We ran r²SCAN on HSE06 geometries on the Mg_Ti-Mg_Ti associate in rutile titanium(IV) oxide [P42/mnm] (charge -1, spin 1/2, about C1 symmetry, nucleus: Ti with 6 O at 1.73 to 2.14 Å, 3.98 Å from the atom with the most spin) (remark: this charge is never the stable one) and found that its quadrupole coupling constant eQV_zz/h for titanium-47 is -30.4 MHz and its N↑ − N↓ in the atom's Voronoi cell is 0.000 electrons.

When InGaZnO4:Re (R3m, 11.1% substitution on the Zn site, [Re] = 1.4×10²¹ cm⁻³) (layer-segregated Ga–Zn crystal, periodic neutral dopants, host r2SCAN lattice, Wyckoff site symmetry 1, SOC off) is calculated with LAK on r²SCAN geometries (remark: the same calculation in HSE06 missed its lab check; another form is close in energy, and other methods may prefer it), the Fermi level position with respect to the valence band edge (EF − Ev) is 3.415 eV, the doping-induced increase in optical bandgap is 1.426 eV, the electron Drude effective mass is 0.491 m_e and the unscreened plasma energy ħω_p is 1.96 eV.